Computed values

WC run on B27 titanium monosilicide finished: calculated bandgap energy = 0.0 eV [expt.: band gap = 0 eV (metallic, no gap)]
DFT-PBEsol run on fcc cobalt finished: average distance from each atom to its closest neighbor = 2.450 Å, a-axis length = 3.464 Å, mean separation ⟨d⟩ between cobalt and its 12 closest neighbors = 2.450 Å [expt.: a = 3.554 Å (fcc, X-ray diffraction)]
MS2 run on tetragonal Ru4SiV2Zn [P4/nmm], 2 + 2 superlattice (remark: doubtful: it includes the strain energy of another functional's geometry) finished: ΔEf = -0.5 eV atom⁻¹
HSE12 run on hexagonal Ir3Nb [P63/mmc] finished: density of states N(E) averaged over approximately EF ± 0.4 eV = 0.244 states/eV per atom